double perovskite K2LiInF6 / DFT (r2SCAN) / electron DOS effective mass 0.70 mₑ / effective density of states in the conduction band at 300 K 1.5e+19 per cm³ / energy separation between the two lowest conduction bands 3.86 eV / mh 6.5 mₑ / valence band DOS mass 26 mₑ / effective valence band density of states (300 K) 3.4e+21 per cm³
Fe13Ir3 in P4/mmm, no. 123 / DFT (r2SCAN) / compression modulus 206 GPa
AuInS2 in Ibam, no. 72 / r²SCAN+rVV10 / magnitude of the S quadrupole coupling constant 5.82 MHz / highest S NQR frequency 2.92 MHz
C8H10O4 in P-1, no. 2 / r²SCAN+rVV10 / ⟨V_Bader⟩(C) 8.9 Å³ / ⟨V_Bader⟩(H) 6.0 Å³ / ⟨V_Bader⟩(O) 15.5 Å³
C19H14NP in P-1, no. 2 / r²SCAN+rVV10 shifted to the HSE06 gap / threshold energy for direct absorption of 1 per micrometer 3.73 eV / calculated absorption onset relative to the band gap 0.05 eV / threshold energy for direct absorption of 10 per micrometer 4.00 eV / α_dir(589 nm) 0.00 per μm / photovoltaic efficiency limit of a 0.5 μm film from direct optical transitions 0.5 %
SrPd2Sn2 in I4/mmm, no. 139 / DFT (r2SCAN) / hyperbolic bandwidth 0.00 eV / ⟨ε2^inter⟩ (800–2500 nm) 17
La3Mg2Bi6 in C2/m / r²SCAN+rVV10 / average Bader charge of La 1.50 e / average Bader charge of Mg 1.47 e / average Bader charge of Bi -1.24 e
BaAuInGa2 in Imm2, no. 44 / DFT (r2SCAN) / ⟨V_Bader⟩(Ba) 26.5 Å³ / ⟨V_Bader⟩(Au) 28.4 Å³ / ⟨V_Bader⟩(In) 23.4 Å³ / ⟨V_Bader⟩(Ga) 21.6 Å³
Y2Sc2Si2O in I4/mmm, no. 139 / DFT (r2SCAN) / magnetic polarization J 0.14 T / spin polarisation P(EF) 26 %
Ca2ZnHfS5 in Cmc21 / DFT (r2SCAN) / cohesion energy calculated with SO coupling 4.78 eV atom⁻¹
Ni2In-type calcium difluoride / r²SCAN shifted to the HSE06 gap / n⊥c (λ = 589 nm) 1.55 / c-axis refractive index at 589 nm 1.50; vs measured: CaF2 (Fm-3m): refractive index = 1.43 (mean index); CaF2 (fluorspar, Fm-3m): refractive index = 1.434 (at 589 nm)
Na4Y3USe8 in R-3m, no. 166 / r²SCAN+rVV10 / ΔEf -1.88 eV atom⁻¹
CuGaF5 in Immm / r²SCAN+U / largest sphere-integrated spin magnetisation 0.81 μB
Y5Ru4In in P4/mmm, no. 123 / DFT (r2SCAN) / shear modulus of elasticity 43.0 GPa / elastic modulus 113 GPa / transverse contraction ratio 0.31 / density 7.62 g/cm3 / bulk modulus 97.5 GPa / universal anisotropic index 0.20
AgMnIrCl6 in P-31c, no. 163 / r²SCAN+U / calculated minimum direct band gap 2.16 eV / calculated band gap including spin-orbit coupling 2.02 eV
MgFe2F6 in Pnnm, no. 58 / r²SCAN+U / hole mass along the b-axis 23 mₑ
Y3NbN4 in Cmmm / DFT (r2SCAN) / electronic density of states at the Fermi level N(EF) 0.23 per eV per atom
TiRuIrPt in Pmmm / DFT (r2SCAN) / reflectivity for light of wavelength 450 nm 66 % / reflectivity for light of wavelength 550 nm 64 % / reflectivity for light of wavelength 633 nm 62 % / reflectivity for light of wavelength 650 nm 61 %
HoPtIn in P-62m / DFT (r2SCAN) / orbital-resolved DOS at EF for Ho 5d (eV⁻¹ per Ho atom) 1.01 / orbital-resolved DOS at EF for Pt 5d (eV⁻¹ per Pt atom) 0.25 / orbital-resolved DOS at EF for In 5s (eV⁻¹ per In atom) 0.026 / orbital-resolved DOS at EF for In 5p (eV⁻¹ per In atom) 0.82
Er2SiO4Se in Pbcm, no. 57 / DFT (r2SCAN) / stiffness coefficient c11 218 GPa / stiffness coefficient c12 83.6 GPa / stiffness coefficient c13 60.4 GPa / stiffness coefficient c22 249 GPa / stiffness coefficient c23 70.0 GPa / stiffness coefficient c33 230 GPa
Cs4CoO4 in I-42m, no. 121 / r²SCAN+U+rVV10 / average Bader charge of Cs 0.81 e / average Bader charge of Co 1.63 e / average Bader charge of O -1.22 e
CuPtF6 in Cc, no. 9 / r²SCAN+U / magnetic polarization J 0.12 T
YZr4Ir5 in P4/mmm, no. 123 / DFT (r2SCAN) / ⟨V_Bader⟩(Y) 14.8 Å³ / ⟨V_Bader⟩(Zr) 12.4 Å³ / ⟨V_Bader⟩(Ir) 23.9 Å³
TiMnGa5 in P4/mmm, no. 123 / DFT (r2SCAN) / electric field gradient (EFG) Vzz at titanium nuclei -0.38 ×10²¹ V/m² / titanium electric field gradient (EFG) asymmetry parameter 0.00 / magnitude of the Ti quadrupole coupling constant 2.28 MHz / highest Ti NQR frequency 0.488 MHz / electric field gradient (EFG) Vzz at manganese nuclei -0.91 ×10²¹ V/m² / manganese electric field gradient (EFG) asymmetry parameter 0.00
K3HgMn2Cl9 in P-3m1, no. 164 / r²SCAN+U+rVV10 / Mn-projected spin moment magnitude from a calculation with spin-orbit coupling 4.42 μB
Sc2CuAg in P4/mmm, no. 123 / DFT (r2SCAN) (remark: metallic, and in good metals electrons carry most of the heat) / Pugh ratio (K/G) 2.40 / longitudinal sound velocity vL 4.95 km s⁻¹ / speed of sound (transverse waves) 2.56 km s⁻¹ / Debye sound velocity vD 2.87 km s⁻¹ / Debye temperature (ΘD) 323 K / κph,min 0.80 W m⁻¹ K⁻¹
RbTaSBr4 in C2, no. 5 / r²SCAN+rVV10 / stiffness coefficient c46 0.8 GPa
Pb7Cl2F12 in P-6, no. 174 / DFT (r2SCAN) / Pb 6s electron count per atom (filled states) 1.9 / lead 6s band centre (filled states only, valence band top at zero) -4.72 eV / Pb 6p electron count per atom (filled states) 0.7 / lead 6p band centre (filled states only, valence band top at zero) -3.35 eV / Cl 3p electron count per atom (filled states) 5.5 / chlorine 3p band centre (filled states only, valence band top at zero) -1.20 eV
Ni4Rh4Pt in I4/mmm / DFT (r2SCAN) / nearest-neighbour spacing d(Ni–Ni) 2.58 angstrom / minimum nickel–rhodium bond distance d_min 2.61 angstrom / minimum rhodium–platinum bond distance d_min 2.63 angstrom
NbMnGa in Imma, no. 74 / DFT (r2SCAN) / ΔEf -0.31 eV atom⁻¹
KZn(BH4)Cl2 in P21/m / r²SCAN shifted to the HSE06 gap / b-axis refractive index at 589 nm 1.60 / real part of the refractive index at 589 nm with the electric field 8° off the a axis 1.63 / n(589 nm) nearly ⊥ ab 1.64
LaRhAl3 in I4mm, no. 107 / DFT (r2SCAN) / unscreened free-electron (Drude) plasma energy 4.66 eV / smallest principal value of unscreened ħω_p 3.82 eV / energy of the lowest-lying plasmon 13.90 eV / −ε1/ε2 at 633 nm 0.39 / fraction of incident sunlight absorbed by an opaque specimen 37 % / luminous transmittance T_lum for a 10 nm thin film 31 %